| crystal | symmetry | case | theory | remark | result |
|---|---|---|---|---|---|
| monoclinic hafnia | P2₁/c | F–vacancy complex (F_O–V_O), first O site 4-coordinate by Hf, mean 2.20 Å, second O site 3-coordinate by Hf, mean 2.08 Å, spin-only moments 1 μB (charge 0) and 0 μB (charge -1) | HSE06 + one-dimensional multiphonon theory | such values missed their lab check badly, and real capture can be far faster | direct MPE electron capture cross section at 300 K (initial charge 0) 8e-15 cm²; direct MPE electron capture cross section at 450 K (initial charge 0) 7e-15 cm²; electron capture coefficient C_n at 300 K by direct multiphonon capture, initial charge state 0 7.5e-08 cm³/s; E_a of the electron capture cross section around 300 K, defect initially in charge state 0 -0.01 eV |
| monoclinic ZrO2 | P21/c | La on Zr's site, net spin 2 μB at charge +1 and 1 μB at charge 0 | r2SCAN + one-dimensional multiphonon theory with HSE06 coupling | the same atoms are lower as another defect; one charge would lose its carrier to a band; the host also self-traps holes; from an extrapolated curve; such values missed their lab check badly, and real capture can be far faster | σ_p (direct multiphonon, 300 K, q = 0) 6.5e-18 cm² |